[HSE06 hybrid DFT] spinel S₄Sc₂Zn, Zn-on-Sc antisite defect (Zn_Sc): trap level Et − Ev (+/-) = 0.27 eV, trap depth Ec − Et (+/-) = 1.30 eV
[HSE06 hybrid DFT] diamond (carbon), complex formed by Ge on a lattice site and P on a lattice site (Ge_C–P_C) (remark: at or just beyond a band edge in HSE06): trap level Et − Ev (0/-) = 5.34 eV, trap depth Ec − Et (0/-) = -0.03 eV
[DD-RSH-CAM] monoclinic CaO₂₁P₆Ta₂ [#12], Ta-on-Ca antisite defect (Ta_Ca) (remark: further charges may be stable): trap level Et − Ev (3+/2+) = 4.53 eV, trap depth Ec − Et (3+/2+) = 2.90 eV, trap level Et − Ev (2+/+) = 6.01 eV, trap depth Ec − Et (2+/+) = 1.42 eV
[DD-RSH-CAM] Sr6ZrO8 [Fm-3m], Zr on Sr's site: trap level Et − Ev (2+/+) = 5.73 eV, trap depth Ec − Et (2+/+) = 1.19 eV, trap level Et − Ev (+/0) = 6.19 eV, trap depth Ec − Et (+/0) = 0.73 eV, trap level Et − Ev (0/-) = 6.35 eV, trap depth Ec − Et (0/-) = 0.57 eV
[r2SCAN+rVV10 with HSE06 band edges] hexagonal AgBaSb [#194], H interstitial (Hᵢ): trap level Et − Ev (0/-) = 0.01 eV, trap depth Ec − Et (0/-) = 0.50 eV
[r2SCAN meta-GGA] wurtzite gallium(III) nitride, complex formed by C on the Ga site and Li on the Ga site (C_Ga–Li_Ga): trap level Et − Ev (+/0) = -0.03 eV, trap level Et − Ev (0/-) = 0.85 eV
[HSE06 hybrid DFT] cubic lanthana [#206], Mg on the La site (Mg_La), site 8a at 0 0 0 (remark: further charges may be stable): trap level Et − Ev (2+/+) = 0.65 eV, trap depth Ec − Et (2+/+) = 4.29 eV, trap level Et − Ev (+/-) = 1.34 eV, trap depth Ec − Et (+/-) = 3.60 eV
[r2SCAN+rVV10 with HSE06 band edges] Cu2CdSiTe2Se2 [Fmm2], Ni on Cu's site: trap level Et − Ev (+/0) = 0.49 eV, trap depth Ec − Et (+/0) = 0.69 eV
[r2SCAN with HSE06 band edges] tetragonal cerium(IV) silicate [#141], Ce vacancy defect (Vac_Ce): trap level Et − Ev (0/2-) = 1.20 eV, trap depth Ec − Et (0/2-) = 1.97 eV, trap level Et − Ev (2-/4-) = 1.38 eV, trap depth Ec − Et (2-/4-) = 1.80 eV
[HSE06 hybrid DFT] monoclinic PtSe₄Te [#12], F on the Se site (F_Se), site 4i at 0.13 0 0.35 (remark: further charges may be stable): trap level Et − Ev (+/-) = 0.17 eV, trap depth Ec − Et (+/-) = 0.26 eV
[HSE06 hybrid DFT] high-pressure clinoenstatite (MgSiO3) [C2/c], Co on Mg's site, site 4e at 0 0.1 0.25: trap level Et − Ev (+/0) = 1.32 eV, trap depth Ec − Et (+/0) = 5.32 eV, trap level Et − Ev (0/-) = 5.80 eV, trap depth Ec − Et (0/-) = 0.84 eV
[r2SCAN meta-GGA] monoclinic ZrO2 [P21/c], C on O's site next to Ga on Zr's site (remark: the host may rearrange around C_O–Ga_Zr(+5); C_O–Ga_Zr(+5) may not be converged): trap level Et − Ev (5+/3+) = 1.35 eV
[HSE06 hybrid DFT] orthorhombic silicon diselenide [#72], As on the Si site (As_Si): trap level Et − Ev (+/0) = 0.86 eV, trap depth Ec − Et (+/0) = 1.84 eV, trap level Et − Ev (0/-) = 1.55 eV, trap depth Ec − Et (0/-) = 1.16 eV
[HSE06 hybrid DFT] triclinic In₂Se₃TeZn [#1], In-on-Zn antisite defect (In_Zn): trap level Et − Ev (+/0) = 1.64 eV, trap depth Ec − Et (+/0) = 0.02 eV
[r2SCAN with HSE06 band edges] orthorhombic AsBePSn [#24], H interstitial (Hᵢ): trap level Et − Ev (+/-) = 0.91 eV, trap depth Ec − Et (+/-) = 0.47 eV
[DD-RSH-CAM] B1 strontium selenide, Li on the Sr site (Li_Sr) (remark: further charges may be stable): trap level Et − Ev (+/-) = 0.63 eV, trap depth Ec − Et (+/-) = 3.10 eV
[r2SCAN with HSE06 band edges] rhombohedral ordered MgSe₀.₅S₀.₅ [#166], Co on the Mg site (Co_Mg): trap level Et − Ev (+/0) = 0.38 eV, trap depth Ec − Et (+/0) = 2.51 eV, trap level Et − Ev (0/-) = 1.89 eV, trap depth Ec − Et (0/-) = 1.01 eV
[DD-RSH-CAM] orthorhombic indium gallium zinc oxide [#63], Sn on the In site (Sn_In): trap level Et − Ev (+/0) = 4.06 eV, trap depth Ec − Et (+/0) = 0.02 eV
[DD-RSH-CAM] trigonal Al₂Mg₂S₅ [#164], Al-on-S antisite defect (Al_S), site 2d at 1/3 2/3 0.39 (remark: further charges may be stable): trap level Et − Ev (+/-) = 2.29 eV, trap depth Ec − Et (+/-) = 1.37 eV, trap level Et − Ev (-/3-) = 2.94 eV, trap depth Ec − Et (-/3-) = 0.73 eV
[DD-RSH-CAM] monoclinic strontium dialuminate [#15], Cl on the O site (Cl_O), site 4e at 0 0.47 0.25: trap level Et − Ev (+/-) = 7.28 eV, trap depth Ec − Et (+/-) = 0.77 eV
[HSE06 hybrid DFT] SnHPO4 [P21/c], Cl on O's site, site 4e at 0.49 0.08 0.77: trap level Et − Ev (+/-) = 2.49 eV, trap depth Ec − Et (+/-) = 1.96 eV
[HSE06 hybrid DFT] orthorhombic bismuth titanate [#41], O vacancy defect (Vac_O), site 8b at 0.06 0.18 0.44 (remark: further charges may be stable; By its imaginary polar vibration the perfect crystal would distort at 0 K, and these numbers are for the undistorted form): trap level Et − Ev (2+/0) = 2.96 eV, trap depth Ec − Et (2+/0) = 0.92 eV
[r2SCAN+rVV10 with HSE06 band edges] monoclinic As₂S₂Se [#14], N on the Se site (N_Se): trap level Et − Ev (+/0) = 0.22 eV, trap depth Ec − Et (+/0) = 1.57 eV, trap level Et − Ev (0/-) = 0.63 eV, trap depth Ec − Et (0/-) = 1.17 eV
[HSE06 hybrid DFT] tetragonal magnesium boron nitride [#123], Li on the Mg site (Li_Mg), site 2h at 0.5 0.5 0.26 (remark: further charges may be stable): trap level Et − Ev (0/-) = 0.38 eV, trap depth Ec − Et (0/-) = 0.89 eV
[r2SCAN+rVV10 with HSE06 band edges] BiInS3 [Pnma], interstitial Bi (remark: further charges may be stable; From another starting structure this defect rearranged the whole cell, so a lower form exists, its energies are upper limits, and its levels may be wrong): trap level Et − Ev (3+/+) = 1.55 eV, trap depth Ec − Et (3+/+) = 0.62 eV
[r2SCAN with HSE06 band edges] CsBa2Ta3O10 [P4/mmm], interstitial O: trap level Et − Ev (2+/+) = 0.68 eV, trap depth Ec − Et (2+/+) = 2.70 eV, trap level Et − Ev (+/0) = 1.46 eV, trap depth Ec − Et (+/0) = 1.92 eV, trap level Et − Ev (0/2-) = 2.90 eV, trap depth Ec − Et (0/2-) = 0.48 eV
[HSE06 hybrid DFT] GeS2 [P42/nmc], Yb on Ge's site (remark: further charges may be stable): trap level Et − Ev (0/-) = 0.53 eV, trap depth Ec − Et (0/-) = 1.73 eV
[HSE06 hybrid DFT] rhombohedral samarium oxyfluoride, C on the O site (C_O) (remark: further charges may be stable; 4f levels left out): trap level Et − Ev (-/2-) = 4.01 eV, trap depth Ec − Et (-/2-) = 2.23 eV
[HSE06 hybrid DFT] orthorhombic S₄SnSr₂ [#40], Li on the Sr site (Li_Sr), site 4b at 0.25 0.19 0.46: trap level Et − Ev (+/-) = 0.91 eV, trap depth Ec − Et (+/-) = 2.70 eV
[r2SCAN with HSE06 band edges] monoclinic B₂O₆TiZn [#14], O self-interstitial (Oᵢ): trap level Et − Ev (2+/+) = 0.75 eV, trap depth Ec − Et (2+/+) = 3.64 eV, trap level Et − Ev (+/0) = 1.02 eV, trap depth Ec − Et (+/0) = 3.37 eV, trap level Et − Ev (0/2-) = 2.42 eV, trap depth Ec − Et (0/2-) = 1.97 eV
[HSE06 hybrid DFT] chalcopyrite AGSe [#122], Ag-on-Ga antisite defect (Ag_Ga): trap level Et − Ev (0/-) = 0.45 eV, trap depth Ec − Et (0/-) = 0.95 eV, trap level Et − Ev (-/2-) = 0.90 eV, trap depth Ec − Et (-/2-) = 0.50 eV
[HSE06 hybrid DFT] monoclinic Bi₂O₆Te [#14], C on the O site (C_O), site 4e at 0.31 0.15 0.01: trap level Et − Ev (4+/3+) = 2.70 eV, trap depth Ec − Et (4+/3+) = 2.22 eV, trap level Et − Ev (+/2-) = 3.16 eV, trap depth Ec − Et (+/2-) = 1.76 eV